Computed values

## bare ruthenium(0001), reaction Hf(MeCp)2Me(OMe) → Hf(MeCp)2(OMe)* + Me* (Hf(MeCp)2Me(OMe) = methoxo(methyl)bis(methylcyclopentadienyl)hafnium) at a full inhibitor layer of butanethiol (bound by BuSH → C4H9S* + ½ H2; 5.7 per nm²), less one molecule per cell,, 1.57 nm² surface unit cell, gas-phase pressure of 10 Pa
transition-state theory on r2SCAN+rVV10 results
remark: not checked against measurements; from a constrained structure, not a true saddle; with estimated vibrations
log10 of the prefactor of the reaction from the adsorbed state in s⁻¹ (250 °C): 10.4
log10 of the rate constant of the reaction from the adsorbed state in s⁻¹ (250 °C): -11.9

## amorphous SiO2 film surface with an areal OH density of 4.1/nm², reaction [CH3O3S]* + HfCp(NMe2)3 → NMe2* + [CH3O3S]Hf(C5H5)(NMe2)2 (HfCp(NMe2)3 = (cyclopentadienyl)tris(dimethylamido)hafnium) at a full inhibitor layer of methanesulfonic acid (bound by MeSO3H + OH* → CH3SO3* + H2O; 3.4 per nm²), less one molecule per cell,, 1.45 nm² surface unit cell, gas-phase pressure of 10 Pa
transition-state theory on r2SCAN+rVV10 results
remark: not checked against measurements; one patch of a glass that a learned potential made; the slab has a lower form; with estimated vibrations
log10 of the prefactor of the reaction from the adsorbed state in s⁻¹ (250 °C): 8.7
log10 of the rate constant of the reaction from the adsorbed state in s⁻¹ (250 °C): 1.5

## bare W(110), reaction [C2H6N]* + HfCpCl3 → Cl* + [C2H6N]Hf(C5H5)Cl2 (HfCpCl3 = trichloro(cyclopentadienyl)hafnium) at a full inhibitor layer of bis(dimethylamino)dimethylsilane (bound by SiMe2(NMe2)2 → SiC4H12N* + C2H6N*; 1.3 per nm²), 1.48 nm² cell, gas at 10 Pa
transition-state theory on r2SCAN+rVV10 results
remark: not checked against measurements; a higher saddle may lie on the way; from a constrained structure, not a true saddle; the top may be a constrained point on the way into the layer; with estimated vibrations
log10 of the prefactor of the reaction from the adsorbed state in s⁻¹ (250 °C): 12.2
log10 of the rate constant of the reaction from the adsorbed state in s⁻¹ (250 °C): -6.2

## amorphous Si3N4 with 4.3 NH2 and 4.3 NH per nm², reaction N-[C2H6ClSi]* + Hf(NMe2)4 → N-Hf(NMe2)3* + [C2H6ClSi]NMe2 (Hf(NMe2)4 = tetrakis(dimethylamido)hafnium) at a full inhibitor layer of dichlorodimethylsilane (bound by SiMe2Cl2 + H* → SiC2H6Cl* + HCl; 2.6 per nm²), less one molecule per cell,, 1.16 nm² cell, gas at 10 Pa
transition-state theory on r2SCAN+rVV10 results
remark: not checked against measurements; a higher saddle may lie on the way; an unconfirmed saddle; its edge-sharing tetrahedra may be unusually reactive; one patch of a glass that a learned potential made; the slab has a lower form; with estimated vibrations
log10 of the prefactor of the reaction from the adsorbed state in s⁻¹ (250 °C): 9.1
log10 of the rate constant of the reaction from the adsorbed state in s⁻¹ (250 °C): -19.0